{"formula": "H-terminated Ge(110) (one H per surface Ge atom)", "case": "etch step (*Ge)(*GeH)2Ge(OH) + H2O(g) → (*Ge)(*GeH)Ge(OH)2 + *GeH2 (H2O breaking the Ge-Ge chain bond), 1.36 nm² cell", "xc": "transition-state theory on HSE06-D3(BJ)//r2SCAN+rVV10", "remark": "r2SCAN+rVV10 missed its lab check on barriers", "log10(r/s⁻¹) for barrier crossing per vacant site from the gas at 1 Torr and 25 °C": -28.8, "log10(r/s⁻¹) for barrier crossing per vacant site from the gas at 1 Torr and 250 °C": -15.7, "log10(r/s⁻¹) for barrier crossing per vacant site from the gas at 1 Torr and 600 °C": -8.6, "log10 of the elementary-step rate constant in s⁻¹ from the adsorbed state at T = 25 °C": -24.6, "log10 of the elementary-step rate constant in s⁻¹ from the adsorbed state at T = 250 °C": -9.5, "log10 of the elementary-step rate constant in s⁻¹ from the adsorbed state at T = 600 °C": -1.5}
{"formula": "F-terminated α-quartz SiO2(0001) (9.7 F/nm²)", "case": "etch step (*O)SiF3 + CF4(g) → *OCF3 + SiF4(g) (CF4 breaking the last Si-O back bond; once the site has reacted with 1 HF), 1.44 nm² cell", "xc": "transition-state theory on rev-vdW-DF2//r2SCAN+rVV10", "remark": "r2SCAN+rVV10 missed its lab check on barriers", "log10(r/s⁻¹) for barrier crossing per vacant site from the gas at 1 Torr and 25 °C": -70.2, "log10(r/s⁻¹) for barrier crossing per vacant site from the gas at 1 Torr and 250 °C": -39.8, "log10(r/s⁻¹) for barrier crossing per vacant site from the gas at 1 Torr and 600 °C": -23.5, "log10 of the elementary-step rate constant in s⁻¹ from the adsorbed state at T = 25 °C": -62.3, "log10 of the elementary-step rate constant in s⁻¹ from the adsorbed state at T = 250 °C": -31.3}